* reaction Ir(hfac)(CO)2* → Ir(hfac)(CO)* + CO* on Ir(111) precovered with 6.2 CH3 per nm², 1.61 nm² cell, hfac: hexafluoroacetylacetonate: harmonic transition-state theory on rev-vdW-DF2 (remark: this method missed its lab check on clean surfaces' barriers; may be too fast, as any rise to the separated fragments isn't counted) log10 of the forward rate constant in s⁻¹ (200 °C) 10.0, log10 of the forward rate constant in s⁻¹ (300 °C) 10.5, log10 of the forward rate constant in s⁻¹ (400 °C) 10.9, log10 of the reaction probability per collision from the gas (300 °C, if the layer doesn't block it) 0.0
* reaction Ni(cyclo[C(CHCH3)CHCHCHCH])(EtCp)* → Ni(EtCp)* + cyclo[C(CHCH3)CHCHCHCH]* on Ni/Si-terminated NiSi(010) (axes b < a < c): harmonic transition-state theory on r²SCAN+rVV10//rev-vdW-DF2 (remark: the same calculation in rev-vdW-DF2 missed its lab check on barriers; an adsorbate's ring lies on the surface, and has nearly left its metal; the surface itself rearranges) log10 of the forward rate constant in s⁻¹ (200 °C) 7.8, log10 of the forward rate constant in s⁻¹ (300 °C) 8.9, log10 of the forward rate constant in s⁻¹ (400 °C) 9.7
* CHOH* → COH* + H* on the Si/Ti-terminated C54-TiSi₂(131) surface (lattice parameters a < b < c): harmonic transition-state theory on rev-vdW-DF2 (remark: this method missed its lab check on barriers) log10 of the forward rate constant in s⁻¹ (200 °C) 5.0, log10 of the forward rate constant in s⁻¹ (300 °C) 6.4, log10 of the forward rate constant in s⁻¹ (400 °C) 7.4, log10 of the backward rate constant in s⁻¹ (300 °C, per site at unit coverages) 8.6
* elementary step cyclo[C(CF₃)CHC(CF₃)OSiO]* → SiOC(CF₃)(CHC(CF₃)(O))* on the Cu(111) surface: harmonic transition-state theory on RPBE//rev-vdW-DF2 (remark: only an estimate, as no saddle converged) log10 of the forward rate constant in s⁻¹ (200 °C) -6.5, log10 of the forward rate constant in s⁻¹ (300 °C) -3.1, log10 of the forward rate constant in s⁻¹ (400 °C) -0.7, log10 of the backward rate constant in s⁻¹ (300 °C) 13.1
* dissociation of adsorbed CH₃N(CH₃)CH₂CHNCH₂ into CH₃N(CH₃)CH₂CHNCH* and H* on Al-terminated NiAl(100): harmonic transition-state theory on rev-vdW-DF2 (remark: this method missed its lab check on barriers) log10 of the forward rate constant in s⁻¹ (200 °C) 9.7, log10 of the forward rate constant in s⁻¹ (300 °C) 10.2, log10 of the forward rate constant in s⁻¹ (400 °C) 10.6, log10 of the backward rate constant in s⁻¹ (300 °C, per site at unit coverages) 8.2
* the reaction Al(N(CH3)2)3Br* → Al(N(CH3)2)2Br* + N(CH3)2* on Al-terminated D023-ZrAl3(110): harmonic transition-state theory on rev-vdW-DF2 (remark: this method missed its lab check on barriers) log10 of the forward rate constant in s⁻¹ (200 °C) 9.6, log10 of the forward rate constant in s⁻¹ (300 °C) 10.2, log10 of the forward rate constant in s⁻¹ (400 °C) 10.5, log10 of the backward rate constant in s⁻¹ (300 °C, per site at unit coverages) -1.7
* TaCl₅* ⟶ TaCl₄* + Cl* on a 7.2 nm⁻² Cl-precovered, Al-terminated Al₃Ta(110) surface, A = 1.4 nm²: harmonic transition-state theory on rev-vdW-DF2 (remark: this method missed its lab check on clean surfaces' barriers; the surface itself rearranges; the layer rearranges into a lower form than its reference; the barrier may be far too high, as the path may not begin at the reactant's lowest pose; counts from the reactant's rearranged layer; may include a further rebuilding of the surface; DFT didn't follow the whole path; may be too fast, as any rise to the separated fragments isn't counted) log10 of the forward rate constant in s⁻¹ (200 °C) -1.2, log10 of the forward rate constant in s⁻¹ (300 °C) 1.1, log10 of the forward rate constant in s⁻¹ (400 °C) 2.7
* the reaction Mo(acac)3* + O* → Mo(CH3C(O)CC(CH3)O)(acac)2* + OH* on Mo(110) precovered with 6.8 O per nm², 1.75 nm² cell, acac: acetylacetonate: harmonic transition-state theory on optB88-vdW//rev-vdW-DF2 (remark: the same calculation in rev-vdW-DF2 missed its lab check on clean surfaces' barriers; close to its periodic image, so may depend on the cell's size; may be too fast, as any rise to the separated fragments isn't counted) log10 of the forward rate constant in s⁻¹ (200 °C, per site at unit coverages) -7.7, log10 of the forward rate constant in s⁻¹ (300 °C, per site at unit coverages) -3.9, log10 of the forward rate constant in s⁻¹ (400 °C, per site at unit coverages) -1.1